{"compound": "ScRhAu2", "space_group": "P4/mmm", "method": "PBEsol+DMFT", "maximum long-time d-shell magnetic moment in the paramagnetic phase [μ_B]": 0.000, "max. instantaneous d moment [μ_B]": 1.143, "effective mass enhancement": 1.010}
{"compound": "Ni4Au", "space_group": "C2/m", "method": "PBEsol+DMFT", "maximum long-time d-shell magnetic moment in the paramagnetic phase [μ_B]": 0.410, "max. instantaneous d moment [μ_B]": 1.043, "effective mass enhancement": 2.752}
{"compound": "LiNi7", "space_group": "Fm-3m", "method": "PBEsol+DMFT", "maximum long-time d-shell magnetic moment in the paramagnetic phase [μ_B]": 0.287, "max. instantaneous d moment [μ_B]": 1.029, "effective mass enhancement": 2.185}
{"compound": "Cs2TlVSe4", "space_group": "I-42m", "system": "at 2 GPa", "method": "PBEsol+DMFT", "maximum long-time d-shell magnetic moment in the paramagnetic phase [μ_B]": 0.000, "max. instantaneous d moment [μ_B]": 1.755}
{"compound": "CaRh3SnGe", "space_group": "P-6m2", "method": "PBEsol+DMFT", "maximum long-time d-shell magnetic moment in the paramagnetic phase [μ_B]": 0.040, "max. instantaneous d moment [μ_B]": 1.123, "effective mass enhancement": 1.089}
{"compound": "MgMoN2", "space_group": "P63/mmc", "system": "+4.5% biaxial strain in the (10-10) plane", "method": "PBEsol+DMFT", "maximum long-time d-shell magnetic moment in the paramagnetic phase [μ_B]": 0.000, "max. instantaneous d moment [μ_B]": 1.661}
{"compound": "TiSe2 (titanium diselenide)", "space_group": "Pbcn", "method": "PBEsol+DMFT", "maximum long-time d-shell magnetic moment in the paramagnetic phase [μ_B]": 0.000, "max. instantaneous d moment [μ_B]": 1.451}
{"compound": "CrZrWN3", "space_group": "P3m1", "method": "PBEsol+DMFT", "maximum long-time d-shell magnetic moment in the paramagnetic phase [μ_B]": 0.902, "max. instantaneous d moment [μ_B]": 2.118, "effective mass enhancement": 1.806}
{"compound": "Ni3Pd", "space_group": "Pm-3m", "system": "on the lattice of Ni3Fe", "method": "PBEsol+DMFT", "maximum long-time d-shell magnetic moment in the paramagnetic phase [μ_B]": 0.367, "max. instantaneous d moment [μ_B]": 1.037, "effective mass enhancement": 2.292}
{"compound": "Mg2Co3In", "space_group": "Cmmm", "method": "PBEsol+DMFT", "maximum long-time d-shell magnetic moment in the paramagnetic phase [μ_B]": 0.413, "max. instantaneous d moment [μ_B]": 1.386, "effective mass enhancement": 1.871}
{"compound": "Rb2KRhF6", "space_group": "Fm-3m", "method": "PBEsol+DMFT", "maximum long-time d-shell magnetic moment in the paramagnetic phase [μ_B]": 0.031, "max. instantaneous d moment [μ_B]": 0.792}
{"compound": "WC-type niobium nitride", "system": "-3% biaxial strain in the (10-10) plane", "method": "PBEsol+DMFT", "maximum long-time d-shell magnetic moment in the paramagnetic phase [μ_B]": 0.058, "max. instantaneous d moment [μ_B]": 1.562, "effective mass enhancement": 1.062}
{"compound": "WPt4Pd", "space_group": "Pmmm", "method": "PBEsol+DMFT", "maximum long-time d-shell magnetic moment in the paramagnetic phase [μ_B]": 0.051, "max. instantaneous d moment [μ_B]": 0.745, "effective mass enhancement": 1.020}
{"compound": "TaV2N3", "space_group": "P31m", "method": "PBEsol+DMFT", "maximum long-time d-shell magnetic moment in the paramagnetic phase [μ_B]": 0.238, "max. instantaneous d moment [μ_B]": 1.772, "effective mass enhancement": 1.320}
{"compound": "RuO2", "space_group": "P42/mnm", "method": "PBEsol+DMFT", "maximum long-time d-shell magnetic moment in the paramagnetic phase [μ_B]": 0.681, "max. instantaneous d moment [μ_B]": 1.671, "effective mass enhancement": 1.724}
{"compound": "MoNiRu", "space_group": "P-6m2", "system": "on the lattice of MoNiCu", "method": "PBEsol+DMFT", "maximum long-time d-shell magnetic moment in the paramagnetic phase [μ_B]": 0.206, "max. instantaneous d moment [μ_B]": 1.759, "effective mass enhancement": 1.276}